Calculated properties

V4AlZn5 (P1)
functional: r2SCAN
Debye characteristic temperature from elastic data: 329.7 K

KAcPb2Se4 (I4/mmm)
functional: PBEsol
Debye characteristic temperature from elastic data: 198.6 K

B2NP (R3m, No. 160)
functional: HSE06
Debye characteristic temperature from elastic data: 1253 K

Mg3PCl3 (Pm)
functional: PBEsol
Debye characteristic temperature from elastic data: 222.6 K

Ba2Ag2AsSb (P-6m2)
functional: HSE06
Debye characteristic temperature from elastic data: 228.4 K

Zr2AlSi2 (C2/c, No. 15)
functional: PBEsol
Debye characteristic temperature from elastic data: 506.9 K

Zn2SeTe (I-42d, No. 122)
functional: PET-OMAD-S (machine-learned potential)
Debye characteristic temperature from elastic data: 238.6 K

TaNb3BC3 (Cm)
functional: PET-OMat-S (machine-learned potential)
Debye characteristic temperature from elastic data: 522.2 K